DFT results

With GGA-PBEsol, we obtain for a N atom occupying an O lattice site (site 6 of 6) in beta′-MoO$_{3}$ (on 1 of 24 sublattice sites) a cell spin magnetic moment of 1 μ_B and a highest spin magnetic moment among all atomic sites of 0.399 μ_B. With GGA-PBE, we obtain for Zn substituting for Cu in delafossite LaCuO2 [R-3m] (12.5% Zn) a cell spin magnetic moment of 1 μ_B and a highest spin magnetic moment among all atomic sites of 0.093 μ_B. Calculations on a neutral Al vacancy (site 2 of 3) in Al3GaO6 [Cm] (30-atom cell) with GGA-PBE yield a cell spin magnetic moment of 3 μ_B and a highest spin magnetic moment among all atomic sites of 0.767 μ_B. With LDA, we obtain for a neutral Ga vacancy (next to 4 P) in Ga$_{2}$AsP [P$\bar{4}$m2, no. 115] (cell size N$_{atoms}$ = 32) (remark: doubtful) a cell spin magnetic moment of 0.000 μ_B and a highest spin magnetic moment among all atomic sites of 0.000 μ_B. With BLYP, we obtain for a neutral Si vacancy (site 3 of 4) in SnSi4C5 [P3m1] (30-atom cell) (remark: doubtful: the moment doesn't fit the electron count, so bands are partly filled on this k-mesh) a cell spin magnetic moment of 0.725 μ_B and a highest spin magnetic moment among all atomic sites of 0.113 μ_B. Calculations on a neutral Co antisite on the Al site in cobalt aluminum oxide Co$_{2}$AlO$_{4}$ [Imma, no. 74] (cell size N$_{atoms}$ = 28) with GGA-PBE yield a cell spin magnetic moment of 0.003 μ_B and a highest spin magnetic moment among all atomic sites of 2.424 μ_B. With LDA, we obtain for a neutral Ga vacancy in gallium phosphide GaP (cell size N$_{atoms}$ = 32) (remark: doubtful: the moment doesn't fit the electron count, so bands are partly filled on this k-mesh) a cell spin magnetic moment of 1.853 μ_B and a highest spin magnetic moment among all atomic sites of 0.124 μ_B. With r²SCAN+rVV10, we obtain for a Cd atom occupying an Au lattice site in lithium gold fluoride LiAuF$_{6}$ [R$\bar{3}$, no. 148] (on 1 of 4 sublattice sites) a cell spin magnetic moment of 3 μ_B and a highest spin magnetic moment among all atomic sites of 0.404 μ_B. With GGA-PBEsol, we obtain for a neutral Zr vacancy in cubic BaZrO3 [Pm-3m] (40-atom cell) (remark: doubtful: the moment doesn't fit the electron count, so bands are partly filled on this k-mesh) a cell spin magnetic moment of 3.333 μ_B and a highest spin magnetic moment among all atomic sites of 0.392 μ_B. Calculations on a neutral Cd vacancy in cadmium manganese sulfide CdMnS$_{2}$ [R3m, no. 160] (cell size N$_{atoms}$ = 28) with GGA-PBE yield a cell spin magnetic moment of 33 μ_B and a highest spin magnetic moment among all atomic sites of 4.642 μ_B. With GGA-PBEsol, we obtain for a Ce atom occupying an Y lattice site in yttrium indium aluminum oxide YIn$_{2}$AlO$_{6}$ [R3, no. 146] (dopant: Ce, 25%) (remark: doubtful: the moment doesn't fit the electron count, so bands are partly filled on this k-mesh) a cell spin magnetic moment of 0.743 μ_B and a highest spin magnetic moment among all atomic sites of 0.654 μ_B. Calculations on a N atom occupying an O lattice site (site 1 of 2) in GeSiO$_{4}$ [C222$_{1}$, no. 20] (dopant: N, 6.25%) with PBE+D3(BJ) yield a cell spin magnetic moment of 1 μ_B and a highest spin magnetic moment among all atomic sites of 0.933 μ_B. With GGA-PBE, we obtain for a neutral N vacancy in aluminum indium nitride Al$_{3}$InN$_{4}$ [P$\bar{4}$3m, no. 215] (cell size N$_{atoms}$ = 32) (remark: doubtful: the moment doesn't fit the electron count, so bands are partly filled on this k-mesh) a cell spin magnetic moment of 0.599 μ_B and a highest spin magnetic moment among all atomic sites of 0.030 μ_B. Calculations on a neutral S antisite on the B site (3-fold site) in a sheet of B$_{6}$C$_{3}$SeS$_{2}$ (cell size N$_{atoms}$ = 36) with GGA-PBEsol (remark: doubtful: the moment doesn't fit the electron count, so bands are partly filled on this k-mesh) yield a cell spin magnetic moment of 0.556 μ_B and a highest spin magnetic moment among all atomic sites of 0.018 μ_B. Calculations on a Ge atom occupying a Si lattice site in cobalt iron silicide Co$_{2}$FeSi [Fm$\bar{3}$m, no. 225] (dopant: Ge, 25%) with LDA (VWN) yield a cell spin magnetic moment of 20.53 μ_B and a highest spin magnetic moment among all atomic sites of 2.677 μ_B. With BLYP, we obtain for a Co atom occupying a Ni lattice site (site 1 of 2) in lithium titanium nickel oxide Li$_{3}$Ti$_{2}$Ni$_{2}$O$_{8}$ [C2/m, no. 12] (on 1 of 4 sublattice sites) a cell spin magnetic moment of 5 μ_B and a highest spin magnetic moment among all atomic sites of 1.499 μ_B. With r²SCAN, we obtain for a neutral Lu vacancy (site 2 of 2) in lutetium oxide Lu$_{2}$O$_{3}$ [Ia$\bar{3}$, no. 206] (cell size N$_{atoms}$ = 40) a cell spin magnetic moment of 3 μ_B and a highest spin magnetic moment among all atomic sites of 0.197 μ_B. With r²SCAN, we obtain for a neutral Ta interstitial in Y2TaNbO8 [P2] (24-atom cell) a cell spin magnetic moment of 1 μ_B and a highest spin magnetic moment among all atomic sites of 0.373 μ_B. Calculations on Bi substituting for Te (site 2 of 3) in Cd5HgS3Te3 [P3m1] (1 in 9) with r²SCAN (remark: doubtful: the moment doesn't fit the electron count, so bands are partly filled on this k-mesh) yield a cell spin magnetic moment of 0.705 μ_B and a highest spin magnetic moment among all atomic sites of 0.255 μ_B. With r²SCAN, we obtain for neutral interstitial H in calcium titanium manganese oxide Ca$_{2}$Ti$_{2}$MnO$_{8}$ [C2/m, no. 12] (cell size N$_{atoms}$ = 26) a cell spin magnetic moment of 7 μ_B and a highest spin magnetic moment among all atomic sites of 2.940 μ_B. With r²SCAN, we obtain for a Mn atom occupying a Li lattice site (site 2 of 3) in Li$_{6}$O$_{2}$ClBr [P4/mmm, no. 123] (on 1 of 18 sublattice sites) a cell spin magnetic moment of 4 μ_B. With WC, we obtain for neutral interstitial H in barium strontium fluoride BaSr$_{3}$F$_{8}$ [Pm$\bar{3}$m, no. 221] (cell size N$_{atoms}$ = 24) a cell spin magnetic moment of 1 μ_B and a highest spin magnetic moment among all atomic sites of 0.495 μ_B. Calculations on a Hg atom occupying a Na lattice site (site 1 of 2) in sodium lithium fluoride Na$_{4}$LiF$_{5}$ [R$\bar{3}$m, no. 166] (on 1 of 12 sublattice sites) with GGA-PBEsol (remark: doubtful) yield a cell spin magnetic moment of 0.125 μ_B and a highest spin magnetic moment among all atomic sites of 0.030 μ_B. With GGA-PBE, we obtain for an Al atom occupying a Zr lattice site in Zr$_{2}$GeSiO$_{8}$ [P$\bar{4}$m2, no. 115] (on 1 of 4 sublattice sites) a cell spin magnetic moment of 1 μ_B and a highest spin magnetic moment among all atomic sites of 0.107 μ_B. Calculations on a neutral Ga vacancy (site 3 of 4) in gallium aluminum phosphide Ga$_{2}$AlP$_{3}$ [P3m1, no. 156] (cell size N$_{atoms}$ = 48) with GGA-PBEsol (remark: doubtful: the moment doesn't fit the electron count, so bands are partly filled on this k-mesh) yield a cell spin magnetic moment of 0.779 μ_B and a highest spin magnetic moment among all atomic sites of 0.165 μ_B. Calculations on a neutral Cl vacancy (site 2 of 2) in cesium rubidium nickel chloride CsRbNi$_{2}$Cl$_{6}$ [P$\bar{6}$m2, no. 187] (cell size N$_{atoms}$ = 30) with GGA-PBE yield a cell spin magnetic moment of 11 μ_B and a highest spin magnetic moment among all atomic sites of 1.483 μ_B. With LDA, we obtain for a neutral Mo vacancy in 2H-MoS2 [P63/mmc] (24-atom cell) (remark: doubtful: the moment doesn't fit the electron count, so bands are partly filled on this k-mesh) a cell spin magnetic moment of 1.65 μ_B and a highest spin magnetic moment among all atomic sites of 0.212 μ_B. Calculations on Nb substituting for W in WMoO6 [P4cc] (1 in 4) with GGA-PBE (remark: doubtful: the moment doesn't fit the electron count, so bands are partly filled on this k-mesh) yield a cell spin magnetic moment of 0.535 μ_B and a highest spin magnetic moment among all atomic sites of 0.080 μ_B. Calculations on a Sb atom occupying a Te lattice site in Ga$_{4}$TeSe$_{3}$ [P3m1, no. 156] (on 1 of 4 sublattice sites) with PBE+D3(BJ) (remark: doubtful: the moment doesn't fit the electron count, so bands are partly filled on this k-mesh) yield a cell spin magnetic moment of 0.549 μ_B and a highest spin magnetic moment among all atomic sites of 0.102 μ_B. Calculations on a neutral Ti vacancy (site 2 of 2) in lead zirconium titanium oxide Pb$_{3}$ZrTi$_{2}$O$_{9}$ [P4mm, no. 99] (cell size N$_{atoms}$ = 30) with vdW-DF-C09 (remark: doubtful: the moment doesn't fit the electron count, so bands are partly filled on this k-mesh) yield a cell spin magnetic moment of 1.086 μ_B and a highest spin magnetic moment among all atomic sites of 0.608 μ_B. Calculations on a neutral Te vacancy (next to 3 Sc) in Sc2Ge2Te5 [P-3m1] (36-atom cell) with LDA (remark: doubtful: the moment doesn't fit the electron count, so bands are partly filled on this k-mesh) yield a cell spin magnetic moment of 0.829 μ_B and a highest spin magnetic moment among all atomic sites of 0.193 μ_B. With r²SCAN, we obtain for an O atom occupying a N lattice site (site 4 of 4) in Mg$_{2}$GeSiN$_{4}$ [Pc, no. 7] (on 1 of 16 sublattice sites) a cell spin magnetic moment of 0.998 μ_B and a highest spin magnetic moment among all atomic sites of 0.303 μ_B.